Relaxed structures from a DFT study of Ni at the coincidence interface of Mo(110) with N-terminated WC-type TaN(0001)

They can include metastable forms and reference structures, such as a clean host or a free molecule. Learned potentials proposed many of the starting structures, and made any amorphous part.

A slab (Mo88N56NiTa42, net moment 0.8 μB), relaxed in r2SCAN with the first 43 atoms held:
187
Lattice="0 7.7175 0 -13.6428 0 0 0 0 34.03" pbc="T T F"
Ta -7.311 0.34 13.397
Ta -13.247 1.516 13.412
Ta -2.503 2.002 13.376
Ta -5.38 2.527 13.371
Ta -8.296 3.112 13.43
Ta -0.578 4.255 13.393
Ta -3.467 4.739 13.373
Ta -6.343 5.292 13.394
Ta -12.262 6.477 13.447
Ta -1.54 6.986 13.381
Ta -4.421 7.488 13.366
Ta -10.272 0.92 13.471
Ta -11.268 3.704 13.487
Ta -9.288 5.874 13.455
N -6.949 1.996 14.668
N -7.91 4.771 14.691
N -5.987 6.945 14.685
N -8.869 7.511 14.684
N -12.034 0.483 14.808
N -1.248 0.929 14.797
N -4.09 1.382 14.767
N -9.873 2.564 14.752
N -13.005 3.226 14.801
N -2.207 3.646 14.785
N -5.044 4.138 14.751
N -0.305 5.943 14.792
N -3.147 6.373 14.777
N -10.993 5.407 14.867
Mo -2.553 1.939 16.229
Mo -5.4 2.187 16.242
Mo -0.736 4.326 16.245
Mo -3.5 4.634 16.224
Mo -1.613 6.983 16.233
Mo -4.436 7.294 16.222
Mo -13.432 1.659 16.27
Mo -9.119 4.539 16.331
Mo -6.352 4.677 16.347
Mo -12.505 6.724 16.314
Mo -10.798 1.793 16.408
Mo -8.129 2.03 16.39
Mo -9.86 7.12 16.394
Mo -7.203 7.239 16.376
Mo -11.783 4.179 16.456
N -1.132 0.949 6.517
N -4.056 1.506 6.498
N -6.983 2.056 6.526
N -12.827 3.148 6.547
N -2.105 3.708 6.507
N -5.032 4.263 6.503
N -7.957 4.809 6.543
N -0.158 5.907 6.531
N -3.08 6.466 6.5
N -6.008 7.019 6.512
N -11.854 0.388 6.557
N -9.905 2.596 6.564
N -10.879 5.349 6.565
N -8.932 7.561 6.555
Ta -2.457 2.038 7.53
Ta -5.387 2.59 7.528
Ta -3.433 4.795 7.524
Ta -6.365 5.345 7.542
Ta -1.482 6.996 7.541
Ta -4.41 7.552 7.521
Ta -7.344 0.38 7.556
Ta -10.271 0.921 7.597
Ta -13.181 1.476 7.572
Ta -8.321 3.134 7.576
Ta -11.241 3.676 7.6
Ta -0.509 4.237 7.557
Ta -9.297 5.885 7.591
Ta -12.211 6.434 7.588
N -1.173 0.915 9.124
N -4.109 1.458 9.104
N -7.05 2.01 9.132
N -2.151 3.668 9.113
N -5.091 4.213 9.109
N -8.026 4.768 9.15
N -0.197 5.879 9.14
N -3.129 6.421 9.106
N -6.071 6.968 9.118
N -11.9 0.367 9.166
N -9.968 2.568 9.173
N -12.867 3.125 9.156
N -10.934 5.325 9.175
N -8.999 7.526 9.162
Ta -7.361 0.352 10.521
Ta -13.203 1.473 10.536
Ta -2.483 2.011 10.494
Ta -5.409 2.554 10.493
Ta -8.336 3.112 10.542
Ta -0.533 4.226 10.519
Ta -3.458 4.762 10.489
Ta -6.385 5.311 10.509
Ta -1.508 6.977 10.504
Ta -4.433 7.515 10.487
Ta -10.284 0.916 10.566
Ta -11.256 3.676 10.572
Ta -9.31 5.872 10.559
Ta -12.229 6.434 10.555
N -4.101 1.441 11.929
N -2.164 3.663 11.944
N -5.073 4.197 11.937
N -3.132 6.407 11.933
N -6.044 6.954 11.939
N -11.914 0.385 12.007
N -1.191 0.92 11.956
N -7.022 2.002 11.95
N -9.959 2.572 12.016
N -12.885 3.145 11.994
N -8.001 4.765 11.974
N -10.94 5.336 12.027
N -0.217 5.893 11.973
N -8.981 7.523 11.99
Mo -0.847 0.586 18.502
Mo -6.302 0.714 18.495
Mo -3.577 0.692 18.473
Mo -1.767 3.199 18.497
Mo -7.241 3.281 18.496
Mo -4.482 3.281 18.481
Mo -13.589 5.703 18.544
Mo -8.165 5.829 18.525
Mo -2.665 5.809 18.479
Mo -5.397 5.857 18.48
Mo -11.802 0.551 18.593
Mo -9.059 0.663 18.606
Mo -12.709 3.116 18.62
Mo -9.973 3.193 18.621
Mo -10.877 5.73 18.61
Mo -5.417 1.981 20.743
Mo -2.691 1.95 20.733
Mo -3.605 4.538 20.727
Mo -6.311 4.553 20.741
Mo -4.512 7.122 20.749
Mo -1.795 7.09 20.747
Mo -13.615 1.923 20.772
Mo -10.864 1.921 20.814
Mo -8.127 1.939 20.787
Mo -11.783 4.483 20.819
Mo -9.025 4.503 20.795
Mo -0.887 4.511 20.765
Mo -12.701 7.064 20.784
Mo -9.953 7.06 20.789
Mo -7.217 7.097 20.763
Mo -11.785 0.639 22.996
Mo -9.037 0.643 22.989
Mo -0.883 0.648 22.99
Mo -6.35 0.67 23.016
Mo -3.621 0.651 22.984
Mo -12.701 3.215 22.997
Mo -9.931 3.199 23.036
Mo -7.222 3.237 23.005
Mo -4.517 3.234 22.968
Mo -1.802 3.223 22.969
Mo -13.617 5.791 22.987
Mo -10.866 5.785 23.004
Mo -8.134 5.796 22.999
Mo -5.418 5.806 22.981
Mo -2.702 5.803 22.974
Ni -8.199 1.88 25.136
Mo -13.611 1.942 25.221
Mo -10.868 1.929 25.225
Mo -2.705 1.935 25.214
Mo -5.45 1.956 25.219
Mo -11.778 4.515 25.229
Mo -9.031 4.495 25.249
Mo -6.339 4.473 25.234
Mo -3.623 4.532 25.226
Mo -0.878 4.506 25.206
Mo -12.69 7.076 25.239
Mo -9.933 7.118 25.206
Mo -7.21 7.064 25.233
Mo -4.526 7.076 25.229
Mo -1.79 7.086 25.225
Mo -6.414 0.758 27.245
Mo -11.765 0.596 27.338
Mo -9.059 0.605 27.346
Mo -3.61 0.725 27.29
Mo -0.857 0.691 27.339
Mo -9.907 3.142 27.262
Mo -7.194 3.194 27.332
Mo -4.491 3.211 27.325
Mo -1.791 3.244 27.337
Mo -12.7 3.265 27.331
Mo -8.233 5.791 27.331
Mo -2.613 5.791 27.325
Mo -0.004 5.811 27.349
Mo -10.827 5.779 27.35

A slab (Mo89N56NiTa42), relaxed in r2SCAN with the first 43 atoms held:
188
Lattice="0 7.7175 0 -13.6428 0 0 0 0 34.03" pbc="T T F"
Ta -7.311 0.34 13.397
Ta -13.247 1.516 13.412
Ta -2.503 2.002 13.376
Ta -5.38 2.527 13.371
Ta -8.296 3.112 13.43
Ta -0.578 4.255 13.393
Ta -3.467 4.739 13.373
Ta -6.343 5.292 13.394
Ta -12.262 6.477 13.447
Ta -1.54 6.986 13.381
Ta -4.421 7.488 13.366
Ta -10.272 0.92 13.471
Ta -11.268 3.704 13.487
Ta -9.288 5.874 13.455
N -6.949 1.996 14.668
N -7.91 4.771 14.691
N -5.987 6.945 14.685
N -8.869 7.511 14.684
N -12.034 0.483 14.808
N -1.248 0.929 14.797
N -4.09 1.382 14.767
N -9.873 2.564 14.752
N -13.005 3.226 14.801
N -2.207 3.646 14.785
N -5.044 4.138 14.751
N -0.305 5.943 14.792
N -3.147 6.373 14.777
N -10.993 5.407 14.867
Mo -2.553 1.939 16.229
Mo -5.4 2.187 16.242
Mo -0.736 4.326 16.245
Mo -3.5 4.634 16.224
Mo -1.613 6.983 16.233
Mo -4.436 7.294 16.222
Mo -13.432 1.659 16.27
Mo -9.119 4.539 16.331
Mo -6.352 4.677 16.347
Mo -12.505 6.724 16.314
Mo -10.798 1.793 16.408
Mo -8.129 2.03 16.39
Mo -9.86 7.12 16.394
Mo -7.203 7.239 16.376
Mo -11.783 4.179 16.456
N -1.131 0.95 6.517
N -4.055 1.506 6.498
N -6.983 2.056 6.526
N -12.826 3.148 6.547
N -2.105 3.709 6.507
N -5.031 4.263 6.503
N -7.957 4.81 6.543
N -0.157 5.907 6.531
N -3.08 6.467 6.499
N -6.007 7.019 6.512
N -11.853 0.388 6.557
N -9.905 2.596 6.564
N -10.879 5.349 6.565
N -8.931 7.561 6.554
Ta -2.457 2.038 7.53
Ta -5.387 2.59 7.528
Ta -3.433 4.795 7.524
Ta -6.365 5.345 7.542
Ta -1.482 6.996 7.541
Ta -4.41 7.552 7.521
Ta -7.344 0.38 7.556
Ta -10.271 0.921 7.597
Ta -13.181 1.476 7.572
Ta -8.321 3.134 7.576
Ta -11.241 3.676 7.6
Ta -0.509 4.236 7.557
Ta -9.297 5.885 7.591
Ta -12.211 6.433 7.588
N -1.173 0.915 9.124
N -4.11 1.458 9.104
N -7.05 2.01 9.132
N -2.151 3.668 9.113
N -5.091 4.213 9.109
N -8.026 4.767 9.15
N -0.197 5.879 9.14
N -3.129 6.421 9.106
N -6.071 6.968 9.118
N -11.9 0.367 9.166
N -9.968 2.568 9.173
N -12.867 3.125 9.156
N -10.934 5.325 9.175
N -8.999 7.526 9.162
Ta -7.361 0.352 10.521
Ta -13.203 1.473 10.536
Ta -2.483 2.011 10.494
Ta -5.409 2.554 10.493
Ta -8.336 3.112 10.542
Ta -0.534 4.226 10.519
Ta -3.458 4.762 10.489
Ta -6.385 5.311 10.509
Ta -1.508 6.977 10.504
Ta -4.433 7.515 10.487
Ta -10.284 0.916 10.566
Ta -11.256 3.676 10.572
Ta -9.31 5.872 10.559
Ta -12.229 6.434 10.555
N -4.101 1.441 11.929
N -2.164 3.663 11.944
N -5.073 4.197 11.937
N -3.132 6.407 11.933
N -6.044 6.954 11.939
N -11.914 0.385 12.007
N -1.191 0.92 11.956
N -7.022 2.002 11.95
N -9.959 2.572 12.016
N -12.886 3.145 11.994
N -8.001 4.765 11.974
N -10.94 5.336 12.027
N -0.218 5.893 11.973
N -8.982 7.523 11.99
Mo -0.846 0.586 18.501
Mo -6.302 0.712 18.497
Mo -3.575 0.691 18.472
Mo -1.765 3.199 18.495
Mo -7.24 3.281 18.495
Mo -4.483 3.281 18.481
Mo -13.589 5.705 18.543
Mo -8.166 5.828 18.527
Mo -2.665 5.807 18.477
Mo -5.397 5.856 18.479
Mo -11.8 0.553 18.597
Mo -9.06 0.662 18.605
Mo -12.709 3.115 18.619
Mo -9.973 3.195 18.623
Mo -10.878 5.729 18.609
Mo -5.413 1.98 20.743
Mo -2.69 1.951 20.733
Mo -3.601 4.539 20.726
Mo -4.503 7.117 20.741
Mo -1.79 7.092 20.745
Mo -13.613 1.925 20.772
Mo -10.869 1.92 20.812
Mo -8.126 1.941 20.785
Mo -11.791 4.491 20.811
Mo -9.032 4.499 20.796
Mo -6.316 4.547 20.754
Mo -0.887 4.513 20.763
Mo -12.702 7.062 20.786
Mo -9.948 7.068 20.803
Mo -7.216 7.099 20.762
Mo -11.789 0.642 23.005
Mo -0.883 0.648 22.988
Mo -9.041 0.65 23.004
Mo -6.324 0.654 22.991
Mo -3.614 0.65 22.978
Mo -12.703 3.219 23.001
Mo -9.958 3.217 23.017
Mo -7.219 3.234 23.014
Mo -4.508 3.229 22.969
Mo -1.796 3.221 22.969
Mo -13.617 5.793 22.995
Mo -10.872 5.788 23.011
Mo -8.134 5.798 23.012
Mo -5.417 5.801 22.978
Mo -2.701 5.798 22.977
Mo -13.609 1.944 25.227
Mo -10.875 1.928 25.238
Mo -8.139 1.933 25.232
Mo -5.411 1.938 25.237
Mo -2.692 1.943 25.208
Mo -6.306 4.502 25.248
Mo -0.876 4.514 25.209
Mo -3.609 4.552 25.2
Mo -7.218 7.041 25.216
Mo -12.701 7.078 25.246
Mo -9.963 7.079 25.228
Mo -4.515 7.091 25.239
Mo -1.798 7.101 25.232
Mo -11.785 4.512 25.251
Mo -9.039 4.492 25.256
Mo -6.395 0.628 27.343
Mo -0.881 0.693 27.347
Mo -4.426 3.24 27.34
Mo -1.791 3.238 27.341
Mo -8.206 5.772 27.328
Mo -2.64 5.812 27.317
Mo -11.787 0.62 27.357
Mo -9.054 0.63 27.353
Mo -3.623 0.737 27.373
Mo -7.208 3.128 27.381
Mo -9.964 3.174 27.359
Mo -12.706 3.252 27.354
Mo -10.835 5.781 27.364
Mo -0.013 5.806 27.354
Ni -5.415 1.935 29.089

A slab (Mo89N56NiTa42), relaxed in r2SCAN with the first 43 atoms held:
188
Lattice="0 7.7175 0 -13.6428 0 0 0 0 34.03" pbc="T T F"
Ta -7.311 0.34 13.397
Ta -13.247 1.516 13.412
Ta -2.503 2.002 13.376
Ta -5.38 2.527 13.371
Ta -8.296 3.112 13.43
Ta -0.578 4.255 13.393
Ta -3.467 4.739 13.373
Ta -6.343 5.292 13.394
Ta -12.262 6.477 13.447
Ta -1.54 6.986 13.381
Ta -4.421 7.488 13.366
Ta -10.272 0.92 13.471
Ta -11.268 3.704 13.487
Ta -9.288 5.874 13.455
N -6.949 1.996 14.668
N -7.91 4.771 14.691
N -5.987 6.945 14.685
N -8.869 7.511 14.684
N -12.034 0.483 14.808
N -1.248 0.929 14.797
N -4.09 1.382 14.767
N -9.873 2.564 14.752
N -13.005 3.226 14.801
N -2.207 3.646 14.785
N -5.044 4.138 14.751
N -0.305 5.943 14.792
N -3.147 6.373 14.777
N -10.993 5.407 14.867
Mo -2.553 1.939 16.229
Mo -5.4 2.187 16.242
Mo -0.736 4.326 16.245
Mo -3.5 4.634 16.224
Mo -1.613 6.983 16.233
Mo -4.436 7.294 16.222
Mo -13.432 1.659 16.27
Mo -9.119 4.539 16.331
Mo -6.352 4.677 16.347
Mo -12.505 6.724 16.314
Mo -10.798 1.793 16.408
Mo -8.129 2.03 16.39
Mo -9.86 7.12 16.394
Mo -7.203 7.239 16.376
Mo -11.783 4.179 16.456
N -1.13 0.949 6.517
N -4.054 1.506 6.498
N -6.982 2.056 6.526
N -12.825 3.147 6.547
N -2.104 3.708 6.507
N -5.03 4.263 6.503
N -7.956 4.809 6.543
N -0.156 5.907 6.531
N -3.079 6.466 6.499
N -6.006 7.019 6.512
N -11.852 0.388 6.557
N -9.904 2.596 6.564
N -10.878 5.349 6.565
N -8.93 7.561 6.554
Ta -2.457 2.037 7.529
Ta -5.387 2.59 7.528
Ta -3.432 4.795 7.524
Ta -6.365 5.344 7.542
Ta -1.482 6.996 7.541
Ta -4.409 7.552 7.521
Ta -7.343 0.38 7.556
Ta -10.27 0.921 7.597
Ta -13.181 1.476 7.572
Ta -8.321 3.133 7.576
Ta -11.241 3.676 7.6
Ta -0.509 4.236 7.557
Ta -9.296 5.885 7.591
Ta -12.211 6.433 7.588
N -1.173 0.915 9.124
N -4.11 1.458 9.104
N -7.05 2.009 9.132
N -2.151 3.668 9.113
N -5.091 4.213 9.109
N -8.026 4.768 9.15
N -0.197 5.879 9.139
N -3.129 6.421 9.106
N -6.072 6.968 9.118
N -11.9 0.367 9.166
N -9.968 2.568 9.173
N -12.867 3.125 9.156
N -10.934 5.325 9.175
N -8.999 7.526 9.162
Ta -7.361 0.352 10.521
Ta -13.203 1.473 10.536
Ta -2.483 2.011 10.494
Ta -5.409 2.554 10.493
Ta -8.336 3.112 10.542
Ta -0.534 4.226 10.519
Ta -3.458 4.762 10.489
Ta -6.385 5.311 10.509
Ta -1.508 6.977 10.504
Ta -4.433 7.515 10.487
Ta -10.284 0.916 10.566
Ta -11.256 3.676 10.572
Ta -9.31 5.872 10.559
Ta -12.229 6.434 10.555
N -4.101 1.441 11.929
N -2.164 3.663 11.943
N -5.074 4.197 11.937
N -3.132 6.407 11.933
N -6.044 6.954 11.939
N -11.914 0.385 12.007
N -1.191 0.92 11.956
N -7.022 2.002 11.95
N -9.959 2.572 12.016
N -12.886 3.145 11.994
N -8.001 4.765 11.974
N -10.94 5.336 12.027
N -0.218 5.894 11.973
N -8.982 7.523 11.99
Mo -0.846 0.585 18.5
Mo -6.304 0.712 18.494
Mo -3.575 0.688 18.473
Mo -1.766 3.199 18.495
Mo -7.24 3.283 18.495
Mo -4.483 3.28 18.481
Mo -13.589 5.703 18.543
Mo -8.164 5.828 18.525
Mo -2.665 5.804 18.478
Mo -5.4 5.856 18.478
Mo -11.802 0.551 18.594
Mo -9.06 0.662 18.605
Mo -12.706 3.113 18.619
Mo -9.973 3.195 18.623
Mo -10.877 5.729 18.611
Mo -5.416 1.982 20.742
Mo -2.687 1.953 20.735
Mo -3.602 4.541 20.728
Mo -4.5 7.122 20.735
Mo -1.788 7.085 20.743
Mo -13.617 1.923 20.774
Mo -10.865 1.921 20.818
Mo -8.124 1.945 20.787
Mo -11.796 4.488 20.81
Mo -9.034 4.502 20.798
Mo -6.315 4.549 20.76
Mo -0.88 4.51 20.763
Mo -12.7 7.063 20.787
Mo -9.951 7.065 20.799
Mo -7.216 7.102 20.77
Mo -11.791 0.644 23.002
Mo -3.604 0.647 22.957
Mo -0.877 0.648 22.985
Mo -9.046 0.659 23.007
Mo -6.32 0.657 22.985
Mo -12.7 3.216 23.003
Mo -9.964 3.227 23.011
Mo -7.219 3.244 23.012
Mo -4.508 3.219 22.976
Mo -1.801 3.223 22.979
Mo -13.616 5.79 22.997
Mo -10.864 5.796 23.015
Mo -8.134 5.808 23.011
Mo -5.423 5.788 22.984
Mo -2.692 5.792 22.966
Mo -13.62 1.919 25.213
Mo -8.152 1.946 25.185
Mo -2.687 1.946 25.193
Mo -5.436 1.952 25.221
Mo -3.619 4.534 25.223
Mo -0.872 4.505 25.232
Mo -12.693 7.075 25.245
Mo -9.951 7.09 25.197
Mo -7.198 7.073 25.228
Mo -4.492 7.09 25.167
Mo -1.79 7.09 25.233
Mo -10.869 1.92 25.257
Mo -11.79 4.509 25.254
Mo -9.027 4.487 25.26
Mo -6.317 4.517 25.266
Mo -8.984 0.601 27.346
Mo -3.675 0.712 27.341
Mo -0.878 0.667 27.342
Mo -1.805 3.236 27.347
Mo -4.395 3.277 27.317
Mo -8.258 5.718 27.344
Mo -2.685 5.843 27.317
Mo -11.785 0.624 27.369
Mo -12.695 3.184 27.395
Mo -10.009 3.167 27.373
Mo -10.813 5.813 27.374
Mo -0.013 5.779 27.415
Mo -6.76 1.818 27.531
Mo -5.901 7.227 27.531
Ni -11.956 4.67 29.111
